First-principles data

Within r2SCAN+rVV10, Na2LiZnBr5 (sodium lithium zinc bromide) [Cmc21] is found to have a Bader partial charge averaged over Na sites of 0.89 e, a Bader partial charge averaged over Li sites of 0.91 e, a Bader partial charge averaged over Zn sites of 1.01 e and a Bader partial charge averaged over Br sites of -0.74 e.